r²SCAN+rVV10 predicts that HfS₃ (P2₁/m, No. 11) has an elastic constant (C46) of 0.7 GPa. r²SCAN+rVV10 gives La₆Sb₃P₂Se (C2/m, No. 12) a shear modulus of 39.0 GPa, a Young's modulus of 97.9 GPa, a Poisson ratio of 0.26, a density of 5.95 g/cm³, a hydrostatic bulk modulus of 66.7 GPa and a universal anisotropy index of 1.2. r²SCAN predicts that ZrIn2Al (I-4m2) has a volume of 20.8 Å³/atom. r²SCAN gives UCrS₃ (Pnma, No. 62) a site moments (Cr) of 3.13 μB and a site moments (U) of 2.28 μB. r²SCAN+rVV10 gives NbAgCs₂S₄ (Fddd, No. 70) a mean Bader charge (Cs) of 0.83 e, a mean Bader charge (Ag) of 0.29 e, a mean Bader charge (Nb) of 1.88 e and a mean Bader charge (S) of -0.96 e. r²SCAN predicts that InZnF₃ (Pm-3m, No. 221) has a gap slope with pressure of -13.5 meV/GPa, a computed gap slope with log volume of 1.16 eV, a computed least direct gap slope with log volume of 0.55 eV and a hydrostatic bulk modulus of 85.8 GPa. r²SCAN predicts that MgBiKF₆ (P-31c, No. 163) has a mean Bader basin volume (K) of 20.7 Å³, a mean Bader basin volume (Bi) of 18.6 Å³, a mean Bader basin volume (Mg) of 4.5 Å³ and a mean Bader basin volume (F) of 17.9 Å³. r²SCAN predicts that BiPd₄As (C2/c, No. 15) has a unscreened plasma energy of free electrons of 4.48 eV, a least unscreened plasma energy over polarisations of 3.31 eV, a lowest plasmon of 16.77 eV, a plasmonic quality −ε1/ε2 at 633 nm of 0.14, a sunlight absorbed by an opaque piece of 40 % and a daylight through a 10 nm film of 26 %. r²SCAN gives GaMg₄Sc₅ (P4/mmm, No. 123) a field gradient Vzz (Ga) of -2.88 ×10²¹ V/m², a field gradient's asymmetry (Ga) of 0.07, a quadrupole coupling size (Ga) of 11.9 MHz and a highest NQR line (Ga) of 5.97 MHz. r²SCAN predicts that RuNb₂Zr (Immm, No. 71) has an absorption of a small sphere in water (400 to 700 nm) of 9.5 μm²/μm³ and an absorption of a small sphere in water (700 to 1350 nm) of 3.3 μm²/μm³. r²SCAN gives Rh₂Nb₂Mg (P4/mbm, No. 127) a resistivity times mean free path along worst axis of 20.1 ×10⁻¹⁶ Ω m². r²SCAN predicts that BaLi₂SiSe₄ (I-42m, No. 121) has a r2SCAN gap without the coupling of 2.36 eV. When it is measured, the band gap is 2.47 eV (tetragonal).